{"formula": "RhPb", "sg": "P6/mmm", "xc": "r²SCAN", "ε2^inter(3 eV)": 13, "ε2^inter(5 eV)": 8.9}
{"formula": "SrLa7Cu3ZnO16", "sg": "P1", "xc": "r²SCAN", "n(Zn 3d) per atom summed over filled states": 9.9, "centre of gravity of the occupied Zn 3d states with respect to the top of the valence band [eV]": -5.71, "n(O 2p) per atom summed over filled states": 4.9, "centre of gravity of the occupied O 2p states with respect to the top of the valence band [eV]": -2.84}
{"formula": "FeBr2·4H2O", "sg": "P21/c", "xc": "HSE06", "computed VBM–CBM gap [eV]": 4.15}
{"formula": "TiCrP", "sg": "P-62m", "xc": "r²SCAN", "B0 [GPa]": 208}
{"formula": "KCaTiCl6", "sg": "C2/c", "xc": "r2SCAN+U+rVV10", "Ca NQCC (absolute value) [MHz]": 1.00, "highest nuclear quadrupole resonance frequency of calcium [MHz]": 0.214, "Vzz at the Ti nucleus [×10²¹ V/m²]": 8.84, "ηQ(Ti)": 0.06, "Ti NQCC (absolute value) [MHz]": 52.8, "highest nuclear quadrupole resonance frequency of titanium [MHz]": 11.3}
{"formula": "Li2BaNb2O7", "sg": "C2/m", "xc": "r²SCAN", "Vzz at the Li nucleus [×10²¹ V/m²]": 0.199, "ηQ(Li)": 0.02, "Li NQCC (absolute value) [MHz]": 0.192, "highest nuclear quadrupole resonance frequency of lithium [MHz]": 0.096, "Vzz at the Ba nucleus [×10²¹ V/m²]": 1.51, "ηQ(Ba)": 0.43}
{"formula": "C11H8ClN3O", "sg": "P-1", "xc": "r2SCAN+rVV10", "electron m* at 11° relative to the a–b plane normal [m_0]": 2.4, "conduction-band effective mass at 8° from [110] [m_0]": 8.1}
{"formula": "Ba2Cd3Bi4", "sg": "Cmce", "xc": "r2SCAN+rVV10", "B0 [GPa]": 41}
{"formula": "CaLaAl", "sg": "P63/mmc", "xc": "r²SCAN", "Vzz at the Ca nucleus [×10²¹ V/m²]": 0.23, "ηQ(Ca)": 0.00, "Ca NQCC (absolute value) [MHz]": 0.232, "highest nuclear quadrupole resonance frequency of calcium [MHz]": 0.050, "Vzz at the La nucleus [×10²¹ V/m²]": -7.88, "ηQ(La)": 0.00}
{"formula": "VFeZn", "sg": "P3m1", "xc": "r²SCAN", "ε2^inter(3 eV)": 17, "ε2^inter(5 eV)": 6.5}
{"formula": "NaHfCl14", "sg": "P1", "xc": "HSE06", "computed VBM–CBM gap [eV]": 1.28}
{"formula": "Pd5Cu2Au4", "sg": "C2/m", "xc": "r²SCAN", "unscreened Drude ħω_p [eV]": 4.54, "smallest principal Drude plasma energy ħω_p [eV]": 4.23, "plasmonic quality factor −ε1/ε2 at 633 nm": 0.55, "solar absorptance of an opaque sample [%]": 33, "luminous transmittance of a 10 nm thick film [%]": 28, "bandwidth of hyperbolic dispersion [eV]": 0.00}
{"formula": "C9H6IN", "sg": "P21/c", "xc": "r2SCAN+rVV10", "energy separation ΔE to the next valence band [eV]": 0.02}
{"formula": "BaMg2Ga4Al", "sg": "R-3m", "xc": "r²SCAN", "Vzz at the Ba nucleus [×10²¹ V/m²]": -3.82, "ηQ(Ba)": 0.00, "Ba NQCC (absolute value) [MHz]": 21.8, "highest nuclear quadrupole resonance frequency of barium [MHz]": 10.9, "Vzz at the Mg nucleus [×10²¹ V/m²]": 0.36, "ηQ(Mg)": 0.00}
{"formula": "Ca6Sb2ON", "sg": "Fm-3m", "xc": "r²SCAN", "remark": "metallic, and in good metals electrons carry most of the heat", "bulk-to-shear modulus ratio": 1.33, "longitudinal wave speed cL [km/s]": 5.72, "transverse wave speed cT [km/s]": 3.50, "vm [km/s]": 3.87, "Debye temperature θD [K]": 409, "glass limit of κ_lat [W/m-K]": 0.89}
{"formula": "CdUO2(TeO3)2", "sg": "C2/m", "xc": "r2SCAN+rVV10 shifted to the HSE06 gap", "RI (long-wavelength limit)": 2.00, "high-frequency dielectric constant": 4.00, "index of refraction at 589 nm": 2.04, "optical birefringence (λ → ∞)": 0.194, "birefringence (λ = 589 nm)": 0.201, "Abbe no.": 31}
{"formula": "Sr2Au4Zn2Ga", "sg": "I4/mmm", "xc": "r²SCAN", "ε2^inter(0.5 eV)": 59, "ε2^inter(0.75 eV)": 41, "ε2^inter(1 eV)": 23, "ε2^inter(1.25 eV)": 14, "ε2^inter(1.5 eV)": 12, "ε2^inter(2 eV)": 8.6}
{"formula": "Sr5BiP2", "sg": "I4/mcm", "xc": "r2SCAN+rVV10", "electron count per formula unit in the interstitial region": 0.37}
{"formula": "Ni5SnS", "sg": "P4/mmm", "xc": "r²SCAN", "magnetic moment [μB/atom]": 0.10}
{"formula": "Sc6FeRu5", "sg": "Immm", "xc": "r²SCAN", "Sc-3d N(EF) per eV per Sc atom": 0.46, "Fe-3d N(EF) per eV per Fe atom": 0.68, "Ru-4d N(EF) per eV per Ru atom": 0.37}
{"formula": "SrY2TiN4", "sg": "Cmcm", "xc": "r2SCAN shifted to the HSE06 gap", "computed onset energy in excess of the band gap Eg [eV]": 0.47, "direct absorption onset at α = 10 μm⁻¹ [eV]": 3.16, "optical absorption coefficient for vertical transitions at a wavelength of 589 nm [per μm]": 0.00, "ideal solar cell efficiency for a 0.5 μm thick absorber with direct absorption only [%]": 6.0}
{"formula": "ordered Hf0.5Ti0.5FeCoAl", "sg": "P-4m2", "xc": "r²SCAN", "B0 [GPa]": 199}
{"formula": "CaBi4", "sg": "C2/c", "xc": "r2SCAN+rVV10", "closest Bi–Bi contact distance [Å]": 3.07, "nearest-neighbour Ca–Bi distance [Å]": 3.35}
{"formula": "Ca2Pd4Ga3Sn", "sg": "P-4m2", "xc": "r²SCAN", "maximum ρλ over the transport axes [×10⁻¹⁶ Ω m²]": 24.1}